First-principles data

HfTiNbN3 (C2), As_N defect (site 2 of 3), 1 of 15 replaced | DFT-PBEsol | lattice constant a: 5.449 Å | lattice constant b: 9.398 Å | lattice constant c: 3.151 Å | mean distance from the doped site to its 6 nearest neighbours: 2.445 Å | change in volume per atom: 4.684 %
Na6SbBi (P-6m2), (11-20)-oriented surface, 13.6-Å-thick slab | DFT-PBE | ionization potential: 3.52 eV